Calculated properties

r²SCAN+U+rVV10 gives Li2WBr6 in R-3 a magnetization M of 0.22 μB per atom.
r²SCAN+rVV10 predicts that VTe in P4/nmm has a magnetization M of 0.00 μB per atom.
r²SCAN+U gives Cu2Fe2Ge4O13 in P21/m, no. 11 a magnetization M of 0.00 μB per atom.
r²SCAN+U gives NiSeO3 in Pnma, no. 62 a magnetization M of 0.00 μB per atom.
r²SCAN gives U2O2Cl5 in Cmmm, no. 65 a magnetization M of 0.33 μB per atom.
r²SCAN+rVV10 gives La6C2N in C2/m, no. 12 a magnetization M of 0.08 μB per atom.
r²SCAN+rVV10 predicts that Cu2PS5 in P1 has a magnetization M of 0.00 μB per atom.
r²SCAN+U gives BaMn2O(PO4)2 in C2 a magnetization M of 0.57 μB per atom.
r²SCAN+rVV10 predicts that GdBiCuO4 in I4mm, no. 107 has a magnetization M of 0.00 μB per atom.
r²SCAN gives HfFe2Si2 in Pbcm, no. 57 a magnetization M of 0.00 μB per atom.
r²SCAN gives Ca2NiRuO6 in C2/m, no. 12 a magnetization M of 0.00 μB per atom.
r²SCAN+rVV10 gives Cu2NbSe4 in P-42m a magnetization M of 0.09 μB per atom.
r²SCAN predicts that Cr2GaC in P63/mmc has a magnetization M of 0.00 μB per atom.
r²SCAN+U gives PdCrO2 in R-3m, no. 166 a magnetization M of 0.00 μB per atom.
r²SCAN+rVV10 predicts that AgTa2F12 in P-1 has a magnetization M of 0.07 μB per atom.
r²SCAN+rVV10 gives CaNi in P63/mmc a magnetization M of 0.05 μB per atom.
r²SCAN gives V2Se3 in P21/m, no. 11 a magnetization M of 0.00 μB per atom.
r²SCAN predicts that MgNi2O4 in I41/amd has a magnetization M of 0.29 μB per atom.
r²SCAN predicts that Cu2ZnO4 in Fd-3m, no. 227 has a magnetization M of 0.57 μB per atom.
r²SCAN predicts that Cu3Nb2O8 in P-1 has a magnetization M of 0.00 μB per atom.
r²SCAN+rVV10 predicts that NiCrSe4 in P2/m, no. 10 has a magnetization M of 0.00 μB per atom.
r²SCAN predicts that Ca2TiNbO6 in P21/m, no. 11 has a magnetization M of 0.00 μB per atom.
r²SCAN+U predicts that CaTi4O8 in P-1, no. 2 has a magnetization M of 0.00 μB per atom.
r²SCAN predicts that CuMg9O10 in C2/m, no. 12 has a magnetization M of 0.00 μB per atom.